When Cd2Hg2SeS2Te [Pm] (under uniaxial strain of -2% in the [010] direction) is calculated with r²SCAN, the strain energy E_s is 1.597 meV per atom and the uniaxial normal stress (compression negative) is -0.848 GPa. We ran PET-OMAD-S (machine-learned potential) on Cd2I3Cl3 [C2] (+2% biaxial strain in the (001) plane) (remark: doubtful: it relaxed to a cell whose proportions differ from the given one's by over 8%) and found that its strain energy E_s is 0.462 meV per atom and its half-trace of the in-plane stress tensor (compression negative) is 0.084 GPa. We ran rVV10+SOC on RaMgPH [P3m1] ((0001) plane strained biaxially by +1%) and found that its strain energy E_s is 1.553 meV per atom and its half-trace of the in-plane stress tensor (compression negative) is 1.037 GPa. We ran PET-OMAD-S+D3(BJ) (machine-learned potential) on Ga4TeSeS2 [Cm] (+2% (100) biaxial strain, out-of-plane dimension fixed) and found that its strain energy E_s is 6.674 meV per atom and its half-trace of the in-plane stress tensor (compression negative) is 2.202 GPa. When CdGaSbSe [R3m] ((0001) plane strained biaxially by -2%) is calculated with PBEsol, the strain energy E_s is 8.887 meV per atom and the half-trace of the in-plane stress tensor (compression negative) is -2.207 GPa. We ran PET-OMAD-S (machine-learned potential) on Mg3CdS4 [P-43m] (under uniaxial strain of -2.25% in the [001] direction) and found that its strain energy E_s is 0.928 meV per atom and its uniaxial normal stress (compression negative) is -0.551 GPa. We ran PBEsol on SrCaLa4In2N2 [I4/mmm] (under uniaxial strain of +2.4% in the [110] direction) and found that its strain energy E_s is 4.830 meV per atom and its uniaxial normal stress (compression negative) is 2.485 GPa. When Sn2GeSi5 [P3m1] (-0.8% biaxial strain in the (0001) plane) is calculated with GFN1-xTB (tight binding), the strain energy E_s is 1.344 meV per atom and the half-trace of the in-plane stress tensor (compression negative) is -1.010 GPa. When Ag2B2SeTe3 [C2] ((001) plane strained biaxially by +3%) is calculated with PET-OMat-S (machine-learned potential), the strain energy E_s is 9.308 meV per atom and the half-trace of the in-plane stress tensor (compression negative) is 2.173 GPa. We ran rVV10 on SbSeCl [C2/m] ((100) plane strained biaxially by +2%) and found that its strain energy E_s is 2.928 meV per atom and its half-trace of the in-plane stress tensor (compression negative) is 0.814 GPa. When ZnCd4S2Se3 [R3m] (+2% (0001) biaxial strain, out-of-plane dimension fixed) is calculated with r²SCAN+rVV10, the strain energy E_s is 7.907 meV per atom and the half-trace of the in-plane stress tensor (compression negative) is 2.353 GPa. We ran optPBE-vdW on KCdSbCl6 [P312] ((0001) plane strained biaxially by -3%) and found that its strain energy E_s is 6.595 meV per atom and its half-trace of the in-plane stress tensor (compression negative) is -1.040 GPa. We ran SCAN on CsRbNaAlH6 [F-43m] ((001) plane strained biaxially by -1%) and found that its strain energy E_s is 0.685 meV per atom and its half-trace of the in-plane stress tensor (compression negative) is -0.523 GPa. When Li3MoO3F3 [R3] ((0001) plane strained biaxially by -2%) is calculated with r²SCAN+SOC, the strain energy E_s is 4.012 meV per atom and the half-trace of the in-plane stress tensor (compression negative) is -3.276 GPa. We ran PET-OMat-S (machine-learned potential) on MgSn4Se5 [R-3m] ((0001) plane strained biaxially by -0.5%) and found that its strain energy E_s is 0.240 meV per atom and its half-trace of the in-plane stress tensor (compression negative) is -0.292 GPa. When Pb5SnTe6 [C2/m] ((100) plane strained biaxially by +1.5%) is calculated with PBEsol, the strain energy E_s is 2.851 meV per atom and the half-trace of the in-plane stress tensor (compression negative) is 0.909 GPa. When Hf2ZrSnSe8 [P3m1] (+1.2% shear strain between [11-20] and [0001]) is calculated with PET-OMat-S+D3(BJ) (machine-learned potential), the strain energy E_s is 0.155 meV per atom and the shear stress component is 0.168 GPa. When ZrTiSe4 [P2/m] (under uniaxial strain of -1% in the [010] direction) is calculated with HSE06+D3(BJ), the strain energy E_s is 0.918 meV per atom and the uniaxial normal stress (compression negative) is -1.282 GPa. When In4Al3P6Sb [Cm] (+1.5% shear strain between [001] and [010]) is calculated with PBEsol, the strain energy E_s is 0.725 meV per atom and the shear stress component is 0.641 GPa. When Sc2SiGeSe6 [R3] ((0001) plane strained biaxially by -1.5%) is calculated with LDA, the strain energy E_s is 4.034 meV per atom and the half-trace of the in-plane stress tensor (compression negative) is -1.860 GPa. When Ni3In2Ge [P6/mmm] (-1.6% biaxial strain in the (11-20) plane) is calculated with PET-MAD-S 1.6 (machine-learned potential), the strain energy E_s is 4.848 meV per atom and the half-trace of the in-plane stress tensor (compression negative) is -3.033 GPa. We ran SevenNet-0 (machine-learned potential) on Nb4Ni4SiGe3 [I4mm] (under uniaxial strain of +1.5% in the [110] direction) and found that its strain energy E_s is 0.598 meV per atom and its uniaxial normal stress (compression negative) is 0.905 GPa. We ran PET-MAD-S 1.6 (machine-learned potential) on CsCl-type PdIn ((111) plane strained biaxially by -1%) and found that its strain energy E_s is 2.309 meV per atom and its half-trace of the in-plane stress tensor (compression negative) is -2.090 GPa. We ran BEEF-vdW on MgZn2O3 [P3m1] (+3% (0001) biaxial strain, out-of-plane dimension fixed) and found that its strain energy E_s is 18.25 meV per atom and its half-trace of the in-plane stress tensor (compression negative) is 7.703 GPa.